DFT results

rhombohedral Nb6Ru7 in R-3m | PBEsol | energy of formation -0.1 eV per atom
trigonal Zr2TiSe6 in P-31m | HSE06+D3 | volume 25 Å³ per atom
orthorhombic ordered ZrFe4Si1.5Ge0.5 in Amm2 | r²SCAN | density of states within about 0.4 eV of the Fermi level 0.647 states/eV per atom | spin polarisation near the Fermi level -23.13 % | largest spin moment on one atom 2.609 μB
tetragonal Li3Hg2In3S8 in P-4 | HISS | hole mass (harmonic mean over directions) 0.590 m_e
tetragonal LuAlH4F2 in I4/mmm | PBEsol+D3(BJ) | volume 14 Å³ per atom
monoclinic Ti2WCu4Al in P2_1/m, (010) face, slab thickness = 6.7 Å | r²SCAN | surface energy 2.1 J/m²
2H-NbSe2 in P6_3/mmc | HSE06+D3(BJ) | density of states within about 0.4 eV of the Fermi level 0.599 states/eV per atom
cubic Fe7Rh in Im-3m | LDA | density of states within about 0.4 eV of the Fermi level 0.985 states/eV per atom | spin polarisation near the Fermi level 11.39 % | largest spin moment on one atom 2.484 μB
PtTeCl2 in P-1 | r²SCAN (remark: doubtful) | hole mass (harmonic mean over directions) 1.320 m_e
MgLa2Sn8 in P4/mmm, neutral H interstitial, 33-atom cell | HISS | density of states within about 0.4 eV of the Fermi level 0.419 states/eV per atom
tetragonal ordered TiCrAl3.5Ga2.5 in I-42m | TM (remark: doubtful: it includes the strain energy of another functional's geometry) | energy of formation -0.3 eV per atom
1T'-TaTe2 in C2/m, Bi substituting for Te (site 3 of 3), 1 in 18 | M06-SX | density of states within about 0.4 eV of the Fermi level 0.273 states/eV per atom